When a neutral hafnium-on-selenium antisite defect (site 3 of 5) in trigonal Hf4Se10Ta (space group P-3m1) (simulation box of 45 atoms) is calculated with HSE06+D3(BJ), the density of states within about 0.4 eV of the Fermi energy is 0.329 states/eV per atom.
We ran optB88-vdW on trigonal Al3Pt2 (space group P-3m1) and found that its density of states within about 0.4 eV of the Fermi energy is 0.190 states/eV per atom.